- substitutional N at the O site in low-density amorphous InGaZnO$_4$ (ρ = 5.53 g/cm³), O site originally coordinated by Ga (1.90 Å) and three In (2.25, 2.25 and 2.32 Å): r²SCAN (remark: a learned potential made the glass; not checked against measurements, and a related check on crystals missed; a single hole may be bound too weakly; one site in one model) donor ionization energy (+/0) 0.74 eV, acceptor level (0/-) below E$_c$ 0.54 eV, donor level (+/0) above E$_v$ 0.62 eV, acceptor ionization energy (0/-) 0.82 eV
- N on O's site in amorphous Ga2O3, at an O site originally bonded to Ga at 1.83 Å, Ga at 1.90 Å, Ga at 1.93 Å: HISS (remark: a learned potential made the glass; not checked against measurements, and a related check on crystals missed; a single hole may be bound too weakly; one site in one model) donor ionization energy (+/0) 2.21 eV, acceptor level (0/-) below E$_c$ 1.70 eV, donor level (+/0) above E$_v$ 2.27 eV, acceptor ionization energy (0/-) 2.78 eV
- single hydrogen atom at an oxygen vacancy site in amorphous In-Ga-Zn oxide, cation ratio In:Ga:Zn = 5:1:6, avg. over sites: r²SCAN (remark: a learned potential made the glass; not checked against measurements; the RPA puts such levels lower in energy; leaves out sites that trap nothing, so probably too deep for the whole film; some of its traps are shallow in r2SCAN, and may ionise in a larger cell) transition level (+/-) below E$_c$ -1.19 eV, energy separation E$_C$ − E$_T$ for the +1/-1 transition, each charge state having made any downhill hop -1.32 eV
- V_O in a-In-Ga-Zn-O (In:Ga:Zn = 3:1:2), 168-atom model no. 2: HSE06 (remark: a learned potential made the glass; not checked against measurements; the RPA puts such levels lower in energy) +2/0 transition level depth below the conduction band edge, from the global-minimum site of each charge state -0.39 eV
- Cl occupying the oxygen site in amorphous 1:3:2 In-Ga-Zn oxide, fourfold-coordinated O site, originally 1.79 Å from Ga, 1.94 and 2.10 Å from two Zn, 2.41 Å from In: HISS (remark: a learned potential made the glass; not checked against measurements; one site in one model; the ion has left its site, so it's more like an interstitial near a neutral vacancy) transition level (+/-) below E$_c$ 0.55 eV
- O_i in a-Ga-Zn-O (Ga:Zn = 1:5), site with a peroxide configuration at q = 0, O–Ga = 1.94 Å and O–Zn = 2.05, 2.23 Å on one O, O–Zn = 1.97, 2.14 Å on the other: HISS (remark: a learned potential made the glass; not checked against measurements, and a related check on crystals missed; one site in one model) transition level (0/2-) below E$_c$ 1.44 eV, transition level (0/2-) above E$_v$ 1.96 eV
- F on O's site in amorphous In-Ga-Zn oxide (In:Ga:Zn = 2:2:1), mean over sites: HSE06 (relaxed in HSE06) (remark: a learned potential made the glass; not checked against measurements; some sites trap no further electrons; some of its traps are shallow in r2SCAN, and may ionise in a larger cell) transition level (+/-) below E$_c$ -0.64 eV
- nitrogen substituting for oxygen in amorphous indium gallium oxide with In:Ga = 1:2, at an O site originally bonded to Ga at 1.79 Å, Ga at 1.83 Å: HSE06 (relaxed in HSE06) (remark: a learned potential made the glass; not checked against measurements, and a related check on crystals missed; the RPA puts such levels lower in energy; one site in one model) transition level (+/-) below E$_c$ 0.93 eV